Computed values

Task: estimate the DFT-PBEsol result for ZnO (P6₃mc, hexagonal) (wurtzite structure, in shear on (11-20) along [0001], other stresses relaxed) (remark: not checked against measurements; in r2SCAN an instability sets in before the peak).
Answer: engineering shear strain at peak shear stress 30.3 %

Q: What does DFT-PBEsol give for Ag (Fm3̄m, cubic) (in shear on (111) along [11-2], other stresses relaxed) (remark: not checked against measurements)?
A: The engineering shear strain at peak shear stress is 14 %.

Q: What does DFT-PBEsol give for SiC (P6₃mc, hexagonal) (4H polytype, in shear on (10-10) along [-12-10], other stresses relaxed) (remark: not checked against measurements)?
A: The engineering shear strain at peak shear stress is 28 %.

Task: estimate the DFT-PBEsol result for AuAl₂ (Fm3̄m, cubic) (fluorite-type structure, in shear on (001) along [100], other stresses relaxed) (remark: not checked against measurements; the structure may change to another form before the highest stress).
Answer: engineering shear strain at peak shear stress 17.5 %

Q: What does DFT-PBEsol give for Al₂O₃ (R3̄c, rhombohedral) (corundum-type structure, in shear on (0001) along [2-1-10], other stresses relaxed) (remark: not checked against measurements)?
A: The engineering shear strain at peak shear stress is 18.6 %.

Q: What does RPBE give for GaN (P6₃mc, hexagonal) (wurtzite structure, in shear on (0001) along [2-1-10], other stresses relaxed) (remark: not checked against measurements)?
A: The engineering shear strain at peak shear stress is 31.5 %.

Task: estimate the DFT-PBEsol result for TaN (P6̄m2, hexagonal) (WC-type structure, in shear on (11-22) along [-1-123], other stresses relaxed) (remark: not checked against measurements).
Answer: engineering shear strain at peak shear stress 28 %

Task: estimate the DFT-PBEsol result for MoSi₂ (I4/mmm, tetragonal) (C11b structure, in shear on (001) along [110], other stresses relaxed) (remark: not checked against measurements).
Answer: engineering shear strain at peak shear stress 24.5 %